DFT results

4H hexagonal silver | RPBE + Boltzmann transport with electron-phonon scattering | ρ_ph along the a axis at 295 K 2.36 μΩ cm | electron-phonon resistivity at 295 K along [001] 2.31 μΩ cm | resistivity due to phonon scattering at T = 295 K (1/σ_avg, with σ averaged over directions) 2.35 μΩ cm | λ_mfp at 295 K, from ρλ/ρ_e-ph 38.2 nm
CaCu4In (F-43m) | r2SCAN + Boltzmann transport (remark: this method missed its lab check) | resistivity due to electron-phonon scattering at 295 K 14.3 μΩ cm | resistivity due to electron-phonon scattering at 373 K 18.2 μΩ cm | resistivity due to electron-phonon scattering at 673 K 33.2 μΩ cm
BaAg2 (P6/mmm) | PBEsol + Boltzmann transport with electron-phonon scattering (remark: the same calculation in r2SCAN missed its lab check) | ρ_ph along the a axis at 295 K 12.4 μΩ cm | electron-phonon resistivity at 295 K along [001] 21.6 μΩ cm | resistivity due to phonon scattering at T = 295 K (1/σ_avg, with σ averaged over directions) 14.5 μΩ cm | λ_mfp at 295 K, from ρλ/ρ_e-ph 15.0 nm
LiAg2Al (Fm-3m) | RPBE + Boltzmann transport (remark: the same calculation in r2SCAN missed its lab check) | resistivity due to electron-phonon scattering at 295 K 5.32 μΩ cm | resistivity due to electron-phonon scattering at 373 K 6.87 μΩ cm | resistivity due to electron-phonon scattering at 673 K 12.7 μΩ cm
aluminum diboride (AlB2) (P6/mmm) | RPBE + Boltzmann transport with electron-phonon scattering (remark: the same calculation in r2SCAN missed its lab check) | ρ_ph along the a axis at 295 K 4.03 μΩ cm | electron-phonon resistivity at 295 K along [001] 3.57 μΩ cm | resistivity due to phonon scattering at T = 295 K (1/σ_avg, with σ averaged over directions) 3.87 μΩ cm | λ_mfp at 295 K, from ρλ/ρ_e-ph 24.2 nm
hafnium digermanide (HfGe2) (Cmcm), axis convention c < a < b | r2SCAN + Boltzmann transport with electron-phonon scattering (remark: this method missed its lab check) | ρ_ph along the a axis at 295 K 20.1 μΩ cm | ρ_b(295 K), phonon-limited 63.9 μΩ cm | electron-phonon resistivity at 295 K along [001] 19.2 μΩ cm | resistivity due to phonon scattering at T = 295 K (1/σ_avg, with σ averaged over directions) 25.5 μΩ cm | λ_mfp at 295 K, from ρλ/ρ_e-ph 8.37 nm
LiRuIn2 (Fm-3m) | r2SCAN + Boltzmann transport (remark: this method missed its lab check) | resistivity due to electron-phonon scattering at 295 K 11.2 μΩ cm | resistivity due to electron-phonon scattering at 373 K 14.4 μΩ cm | resistivity due to electron-phonon scattering at 673 K 26.4 μΩ cm
ε-NiIn (P6/mmm) | r2SCAN + Boltzmann transport (remark: this method missed its lab check) | ρ_ph along the a axis at 295 K 24.6 μΩ cm | electron-phonon resistivity at 295 K along [001] 3.46 μΩ cm | phonon-limited electrical resistivity at 295 K, averaged over directions 8.09 μΩ cm
LaPt (Cmcm), setting with a shortest and b longest | PBEsol + Boltzmann transport with electron-phonon scattering (remark: the same calculation in r2SCAN missed its lab check) | ρ_ph along the a axis at 295 K 16.4 μΩ cm | ρ_b(295 K), phonon-limited 21.6 μΩ cm | electron-phonon resistivity at 295 K along [001] 11.7 μΩ cm | resistivity due to phonon scattering at T = 295 K (1/σ_avg, with σ averaged over directions) 15.6 μΩ cm | λ_mfp at 295 K, from ρλ/ρ_e-ph 7.06 nm
fluorite-type PtAl2 (Fm-3m) | RPBE + Boltzmann transport (remark: the same calculation in r2SCAN missed its lab check) | resistivity due to electron-phonon scattering at 295 K 7.21 μΩ cm | resistivity due to electron-phonon scattering at 373 K 9.35 μΩ cm | resistivity due to electron-phonon scattering at 673 K 17.4 μΩ cm
alpha-yttrium dicarbide | RPBE + Boltzmann transport (remark: the same calculation in r2SCAN missed its lab check) | ρ_ph along the a axis at 295 K 21.7 μΩ cm | electron-phonon resistivity at 295 K along [001] 11.6 μΩ cm | phonon-limited electrical resistivity at 295 K, averaged over directions 16.8 μΩ cm
YAu2Si2 (I4/mmm) | RPBE + Boltzmann transport (remark: the same calculation in r2SCAN missed its lab check) | ρ_ph along the a axis at 295 K 19.8 μΩ cm | electron-phonon resistivity at 295 K along [001] 17.7 μΩ cm | phonon-limited electrical resistivity at 295 K, averaged over directions 19.0 μΩ cm